compound	space group	case	functional	remark	result
LiNbO3-type ZnTiO3	R3c	-3% biaxial strain in the (0001) plane	LDA	-	E_strained − E_unstrained 23.57 meV atom⁻¹; mean in-plane stress (negative in compression) -12.54 GPa
HgAg2Br2I2	P1	-0.75% (010) biaxial strain	AM05	-	E_strained − E_unstrained 0.195 meV atom⁻¹; mean in-plane stress (negative in compression) -0.119 GPa
intermetallic Ta2Co	I4/mcm	-1% (110) biaxial strain	PET-OMAD-S (machine-learned potential)	-	E_strained − E_unstrained 2.244 meV atom⁻¹; mean in-plane stress (negative in compression) -2.368 GPa
Sr4As2ClBr	P2/m	+2% biaxial strain in the (100) plane, other dimensions held	GGA-PBEsol	-	E_strained − E_unstrained 6.191 meV atom⁻¹; mean in-plane stress (negative in compression) 1.534 GPa
HfZrS2Te2	P-3m1	+1.5% biaxial strain in the (0001) plane, other dimensions held	r2SCAN+rVV10	doubtful	E_strained − E_unstrained 4.695 meV atom⁻¹
tin silicide (SnSi5)	Imm2	uniaxial [001] strain of -4.5%, laterally clamped	PET-OMAD-S (machine-learned potential)	-	E_strained − E_unstrained 16.30 meV atom⁻¹; uniaxial stress σ (positive in tension) -5.305 GPa
Mg2CdZnO4	R3m	+3% uniaxial strain along [0001]	r²SCAN	-	E_strained − E_unstrained 7.786 meV atom⁻¹; uniaxial stress σ (positive in tension) 8.322 GPa
wurtzite AlN	P63mc	-1.5% (11-20) biaxial strain	MEAM (force field)	-	E_strained − E_unstrained 3.057 meV atom⁻¹; mean in-plane stress (negative in compression) -2.543 GPa